{"compound": "dissociative attachment process e + NH2Cl → Cl⁻ + NH2 in the gas phase", "method": "r2SCAN-D4//ωB97X-D3(BJ)", "remark": "not checked against measurements", "thermochemical threshold energy at 0 K [eV]": -1.12}
{"compound": "dissociation of adsorbed SiBrI into adsorbed SiBr and I on Si/Ti-terminated C54 TiSi2(131) (a < b < c setting)", "method": "r2SCAN+rVV10//rev-vdW-DF2", "remark": "the same calculation in rev-vdW-DF2 missed its lab check; a bond is so stretched that an adsorbate may be little more than its pieces; a lower path, on which other bonds change too, may exist; the barrier may be far too high, as the path may not begin at the reactant's lowest pose; the path may not begin at the reactant's pose", "activation barrier from the adsorbed reactant [eV]": 1.33}
{"compound": "splitting of chemisorbed SiHF3 into adsorbed SiHF2 and a fluorine adatom on Si-terminated NbSi2(10-12)", "method": "rev-vdW-DF2", "remark": "this method missed its lab check", "activation barrier from the adsorbed reactant [eV]": 0.32, "energy of the transition state relative to the gas-phase reactant [eV]": 0.08}
{"compound": "perovskite cell of 8 CaTiO3 units with 6 of its titanium atoms replaced by hafnium", "system": "single quasi-random supercell, zero stress", "method": "r2SCAN+rVV10", "remark": "not checked against measurements", "energy relative to 0.25 perovskite CaTiO3 + 0.75 perovskite CaHfO3 [meV per formula unit]": 51.7}
{"compound": "dissociative attachment of a free electron to PbS2 (gas phase, products PbS⁻ and S)", "method": "r2SCAN-D4//ωB97X-D3(BJ)", "remark": "not checked against measurements", "thermochemical threshold energy at 0 K [eV]": 0.74}
{"compound": "AlAs", "space_group": "F-43m, No. 216", "system": "extrinsic Frank partial, partial with b = 1/3⟨111⟩ bounding a (111) stacking fault, ξ ∥ ⟨110⟩, lowest-energy core of those found, dipole supercell with cores 19 Å apart", "method": "r²SCAN", "remark": "the same calculation in HSE06 missed its lab check; the cell has little or no gap, so it may not be converged", "highest filled level above the bulk valence band (over both cores, with a bulk gap of 1.81 eV) [eV]": 1.01, "lowest empty level above the bulk valence band (over both cores, with a bulk gap of 1.81 eV) [eV]": 1.03}
{"compound": "trifluoroacetylacetone (enol) adsorbed on Ru(0001), with a full layer of H in fcc hollows", "system": "intact molecule, surface coverage 0.99 nm^-2", "method": "rev-vdW-DF2", "remark": "not checked against measurements", "adsorption energy (negative if bound) [eV]": -0.54}
{"compound": "BaAu2In2", "space_group": "Pnma", "system": "r2SCAN structure, axes b < a < c", "method": "HSE06 + Boltzmann transport with a constant mean free path", "remark": "the same calculation in r2SCAN missed its lab check; so anisotropic that a polycrystal's value can lie far from the mean", "apparent carrier density from the size of the mean Hall coefficient at 295 K [×10²² cm⁻³]": 2.14, "Hall mobility at 295 K per nm of mean free path [cm²/(V s)]": 1.47}
{"compound": "bilayer of WSSe (S-W-Se from the bottom) on MoSSe (S-Mo-Se from the bottom) in AbA AcA stacking", "system": "site order bottom to top, uppercase = anion, coherently strained layers", "method": "rev-vdW-DF2", "remark": "not checked against measurements", "electrostatic potential step (vacuum above minus below) [mV]": 1431.5}
{"compound": "methylated a-SiO2 (SiOCH model) with 2.8 Si-CH3 and 1.4 OH per nm²", "system": "reaction O-H* + Zr(NMe2)4 → O-Zr(NMe2)3* + HNMe2 (Zr(NMe2)4 = tetrakis(dimethylamido)zirconium), 1.45 nm² supercell, gas pressure 10 Pa", "method": "transition-state theory on HSE06-D3(BJ)//r2SCAN+rVV10", "remark": "not checked against measurements; an upper limit; one patch of a glass that a learned potential made; the slab may have a lower form", "Arrhenius activation energy of desorption of the gaseous product (250 °C) [eV]": 0.54, "log10 of the rate constant of desorption of the gaseous product in s⁻¹ (250 °C)": 12.3}
{"compound": "aqueous-phase redox equilibrium [Ru(OH)2(H2O)4]⁺ + e⁻ ⇌ [Ru(OH)2(H2O)4]⁰", "method": "r2SCAN-D4/SMD//B3LYP-D4 with no outer waters and a literature proton hydration energy", "remark": "the same calculation in ωB97M-V/SMD missed its lab check; the method's mean absolute error on like measurements is 0.26 V", "standard reduction potential vs SHE [V]": -1.25}
{"compound": "Sn-doped monoclinic ZrO2 (P21/c) with 18.8% of cation sites substituted", "system": "fully relaxed, single Zr26Sn6O64 SQS", "method": "r2SCAN+rVV10", "remark": "not checked against measurements", "calculated band gap (counting any defect levels) [eV]": 3.97}
{"compound": "clean Ge(001)-(2×1) under −3.0% biaxial strain", "system": "reaction SiH2Cl2(g) → SiHCl2* + H* (dissociative adsorption) at the two atoms of one dimer (bare Ge and bare Ge), surface supercell of 2.41 nm²", "method": "r2SCAN+rVV10", "remark": "not checked against measurements", "adsorption energy before reaction (negative if bound) [eV]": -0.43, "reaction energy (from the separated reactants to the product) [eV]": -1.75}
{"compound": "a-In-Zn-O (cation ratio In:Zn = 1:3)", "system": "O atom (of a hydroxyl; neighbours Zn at 2.05 Å (which has 4 O), In at 2.21 Å (6 O), Zn at 2.25 Å (5 O); H at 0.989 Å; 0.99 Å from the defect) at interstitial H (charge -1; as a hydroxyl; nearest metals Zn at 2.0 Å, Zn at 2.2 Å, Zn at 2.6 Å, In at 2.6 Å and Zn at 2.7 Å)", "method": "r²SCAN", "remark": "such values missed their lab check; a learned potential made the glass; it may ionize in a larger cell; metals trap two of the electrons, and in HSE06 such forms are almost never as stable as charge +1", "quadrupole coupling C_Q of ¹⁷O [MHz]": -4.65, "field-gradient asymmetry η": 0.31}
{"compound": "a-In-Zn-O (cation ratio In:Zn = 1:5)", "system": "O atom (neighbours Zn at 1.99 Å (which has 4 O), Zn at 2.01 Å (3 O), Zn at 2.05 Å (4 O), In at 2.12 Å (5 O); 2.96 Å from the defect) at an O vacancy holding one H (charge -1; as H on metal; the missing O was bonded to 4 Zn; nearest metals Zn at 1.8 Å, Zn at 1.9 Å, Zn at 2.1 Å, Zn at 2.7 Å and Zn at 3.1 Å)", "method": "r²SCAN", "remark": "not checked against measurements; a learned potential made the glass; it may ionize in a larger cell; metals trap two of the electrons, and in HSE06 such forms are almost never as stable as charge +1; without the cell's charged background, about 0.2 eV higher per unit of positive charge; with the core hole its sign may differ", "initial-state O 1s binding-energy shift (relative to its element's mean in the defect-free film) [eV]": 0.08, "initial-state O 1s binding-energy shift (relative to the same atom without the defect) [eV]": -0.31}
{"compound": "Ti-doped polar orthorhombic Hf0.5Zr0.5O2 (Pca2₁) with Ti on 6.25% of cation sites", "system": "uniform cation-plane-crossing switching path through Pbcm (oxygen crosses), (001) film, ε_biax = +1%, one quasirandom Hf15Zr15Ti2O64 cell", "method": "r2SCAN+rVV10", "volume per cation site (at the transition state) [Å³]": 32.75, "calculated band gap (at the transition state) [eV]": 3.38}